## TlNiAu₂O₆ [C2/c]
r2SCAN+U shifted to the HSE06 gap results
refractive index at 589 nm at 7° to the c axis: 2.78
index of refraction for b-polarized light (589 nm): 3.46
refractive index at 589 nm nearly parallel to a*: 3.70

## Si [Cm]
HSE06 results
computed energy band gap: 1.78 eV
experiment: Si (diamond structure, Fd-3m): band gap = 1.12 eV

## TiZn2Ge [P4/mmm]
r2SCAN results
second-order elastic constant C11: 222 GPa
second-order elastic constant C12: 80.2 GPa
second-order elastic constant C13: 66.3 GPa
second-order elastic constant C33: 195 GPa
second-order elastic constant C44: 72.8 GPa
second-order elastic constant C66: 64.4 GPa

## ZrRhGe [Pnma]
r2SCAN results
average Bader charge of Zr: 1.62 e
average Bader charge of Rh: -0.98 e
average Bader charge of Ge: -0.63 e

## Sn₆As₂Te₃Se [C2/m]
r2SCAN+rVV10 results
DOS(E_F) (with SOC): 0.43 per eV per atom

## Bi₂MgNiO₆ [P2₁/c]
r2SCAN+U results
average Bader charge of Bi: 2.16 e
average Bader charge of Mg: 1.75 e
average Bader charge of Ni: 1.35 e
average Bader charge of O: -1.24 e

## ScZr₂Cu₃ [Cmmm]
r2SCAN results
average Bader volume of Sc: 11.2 Å^3
average Bader volume of Zr: 16.1 Å^3
average Bader volume of Cu: 19.9 Å^3

## NaNp2Br8 [P-1]
r2SCAN+rVV10 results
nearest-neighbour bond length d(Np–Br): 2.74 Å
nearest-neighbour bond length d(Na–Br): 2.78 Å